First-principles data

VRuO₄ [Cmmm], (001) plane strained biaxially by +2%; PBE; distance from V to its farthest first-shell neighbor: 1.941 Å; lattice strain Δd/d_0 of the (001) planes: -1.702 %
WVO₄ [Cmmm], uniaxial [100] strain of -2%; PBEsol; distance from V to its farthest first-shell neighbor: 1.947 Å; average transverse strain: 0.575 %
Li₃Co₂VO₆ [C2/m], uniaxial [010] strain of -3%; PBEsol; distance from V to its farthest first-shell neighbor: 1.982 Å; average transverse strain: 0.769 %
Li₂VSe₂ [Fmm2], (001) plane strained biaxially by -2%; PBEsol; distance from V to its farthest first-shell neighbor: 2.492 Å; lattice strain Δd/d_0 of the (001) planes: 1.758 %
ScZrTaV [Pmm2]; PBEsol; distance from V to its farthest first-shell neighbor: 3.360 Å
TaNbV₂O₁₀ [Pm], (100) plane strained biaxially by -2.4%; r²SCAN; distance from V to its farthest first-shell neighbor: 2.018 Å; lattice strain Δd/d_0 of the (100) planes: 2.884 %
Hf2VC3 [C2/m], -1% uniaxial strain along [010]; PBE; distance from V to its farthest first-shell neighbor: 2.235 Å; average transverse strain: 0.209 %
VNbO₄ [Cmmm], uniaxial [010] strain of +1%; PBE; distance from V to its farthest first-shell neighbor: 2.046 Å; average transverse strain: -0.165 %
K₂AgVSe₄ [Fddd], (001) plane strained biaxially by -1%; PBEsol; distance from V to its farthest first-shell neighbor: 2.303 Å; lattice strain Δd/d_0 of the (001) planes: 0.721 %
vanadous chloride [C2/m], (001) plane strained biaxially by +0.75%; PBE+D3(BJ); distance from V to its farthest first-shell neighbor: 2.464 Å; lattice strain Δd/d_0 of the (001) planes: -0.605 %
Hf₂TiVO₈ [Cm], (001) plane strained biaxially by +3.6%; PBEsol; distance from V to its farthest first-shell neighbor: 1.667 Å; lattice strain Δd/d_0 of the (001) planes: -1.945 %
NbWV₂O₈ [P2/m], uniaxial [100] strain of +2%; PBE; distance from V to its farthest first-shell neighbor: 2.029 Å; average transverse strain: -0.775 %
VMo₂NbO₈ [Pmmm]; r²SCAN (remark: doubtful); distance from V to its farthest first-shell neighbor: 1.974 Å
ZrVW [Imma], (001) plane strained biaxially by -1%; PBE; distance from V to its farthest first-shell neighbor: 2.655 Å; lattice strain Δd/d_0 of the (001) planes: 1.277 %
V₂WMoS₈ [Pmm2], (010) plane strained biaxially by -1.6%; PBE+D3(BJ); distance from V to its farthest first-shell neighbor: 2.351 Å
TiNb₄VN₆ [Pmm2], at 4 GPa; r²SCAN; distance from V to its farthest first-shell neighbor: 2.179 Å; volume strain ε_V: -1.242 %
MgBiVO5 [P21/c], +1.6% biaxial strain in the (001) plane; PBEsol; distance from V to its farthest first-shell neighbor: 1.737 Å; lattice strain Δd/d_0 of the (001) planes: -1.384 %
MnP-type VAs [Pnma]; PBE; distance from V to its farthest first-shell neighbor: 3.053 Å
MgSc2V2Cd [Cmmm]; PBEsol; distance from V to its farthest first-shell neighbor: 2.889 Å
Ti₃VSi₄ [Pmmm], (010) plane strained biaxially by -1.5%; PBE; distance from V to its farthest first-shell neighbor: 2.839 Å; lattice strain Δd/d_0 of the (010) planes: 1.679 %
VW₂NbS₈ [Pmm2], uniaxial [100] strain of +1%; PBE+D3(BJ); distance from V to its farthest first-shell neighbor: 2.370 Å; average transverse strain: -0.174 %
Ta₃VO₁₀ [Pm], uniaxial [100] strain of +2%; r²SCAN; distance from V to its farthest first-shell neighbor: 1.753 Å; average transverse strain: -0.398 %
Ta₂VC₃ [Immm], (001) plane strained biaxially by +1.2%; r²SCAN; distance from V to its farthest first-shell neighbor: 2.220 Å; lattice strain Δd/d_0 of the (001) planes: -0.714 %
α-vanadia [Pmmn], (001) plane strained biaxially by -1.2%; r²SCAN; distance from V to its farthest first-shell neighbor: 2.023 Å; lattice strain Δd/d_0 of the (001) planes: 2.924 %
HfV₃O₈ [Pmmm], (001) plane strained biaxially by +4.5%; PBEsol; distance from V to its farthest first-shell neighbor: 2.121 Å; lattice strain Δd/d_0 of the (001) planes: -1.829 %
TaVO₅ [P2₁/m], (001) plane strained biaxially by -1.2%; PBEsol; distance from V to its farthest first-shell neighbor: 2.015 Å; lattice strain Δd/d_0 of the (001) planes: 0.981 %
V2NbTa2C5 [Immm], +1.2% uniaxial strain along [010]; PBE; distance from V to its farthest first-shell neighbor: 2.218 Å; average transverse strain: -0.182 %
VSnS₄ [C2/m], uniaxial [001] strain of +2.4%; PBE+D3(BJ); distance from V to its farthest first-shell neighbor: 2.396 Å; average transverse strain: -0.890 %
ZnV2O6 [C2/m], +0.8% biaxial strain in the (100) plane; PBE (remark: doubtful: this method may have relaxed the cell to another structure than the given one); distance from V to its farthest first-shell neighbor: 2.049 Å; lattice strain Δd/d_0 of the (100) planes: -0.488 %
beta-divanadium hydride [C2/m], (001) plane strained biaxially by +3%; PBEsol; distance from V to its farthest first-shell neighbor: 1.776 Å; lattice strain Δd/d_0 of the (001) planes: -2.712 %
Mo2V2S7Se [Pm], -3% uniaxial strain along [001]; PBE+D3(BJ); distance from V to its farthest first-shell neighbor: 2.345 Å; average transverse strain: 0.186 %
Zr2V3W4Mo [Cmm2], +2% uniaxial strain along [010]; r²SCAN; distance from V to its farthest first-shell neighbor: 3.137 Å; average transverse strain: -0.591 %